Calculated properties

| Compound | Space group | System | expt. | Functional | Remark | Result |
|---|---|---|---|---|---|---|
| SnSb₂Te₄ | - | atomically thin sheet, biaxial in-plane strain ε = +0.75% | - | HSE06@PBE | - | computed band gap 0.9 eV |
| 2H-aluminium phosphide | - | lattice fixed to that of GaP | - | GLLB-SC | - | hole mass (harmonic mean over directions) 0.502 m_e |
| TiVC | P3m1 | - | - | PET-OMat-S (machine-learned potential) | - | elastic constant C44 36.31 GPa; Poisson's ratio (Hill average) 0.346; longitudinal speed of sound in a polycrystal 7.039 km/s; transverse speed of sound in a polycrystal 3.419 km/s; elastic Debye temperature 499.9 K |
| BiRb₆As | P4/mmm | under 4.5 GPa pressure | - | r²SCAN+D4+SOC | - | hole mass (harmonic mean over directions) 0.542 m_e |
| VZrHf₂ | Imm2 | under biaxial strain of +1% in the (001) plane, other dimensions fixed | - | PBE | - | magnetic moment 0.5 μB/atom |
| GeSnO4 | Pmn21 | - | - | LDA | - | computed smallest direct gap 1.249 eV |
| CdZnCl4 | - | sheet | - | r²SCAN+D3(BJ) | - | electron affinity 3.2 eV |
| VGaS₂Se₂ | Pm | - | - | PBE+D3(BJ) | - | density of states within about 0.2 eV of the Fermi level 0.483 states/eV per atom; spin polarisation near the Fermi level 17.33 % |
| thorium monosilicide | P6₃/mmc | NiAs-type before relaxation | - | r2SCAN | - | density of states within about 0.2 eV of the Fermi level 0.719 states/eV per atom; mean Fermi velocity 3.863 10⁵ m/s; energy relative to the Pnma structure 301.0 meV/atom |
| wurtzite beryllia | P6₃mc | (0001) biaxial strain, ε = +2.4% | unstrained BeO (P63mc): electronic permittivity 3 (optical dielectric constant) | PBEsol | - | mean electronic relative permittivity 3.134 |
| ordered Mg₀.₅Zn₀.₅O | R-3m | (0001) biaxial strain, ε = -1.5% | - | rigid-ion Morse (force field) | without LO-TO splitting | highest zone-center phonon 722 cm-1 |
| InHF₂ | P4/mmm | (001) biaxial strain, ε = -1.6% | - | PBEsol | - | computed smallest direct gap 2.325 eV |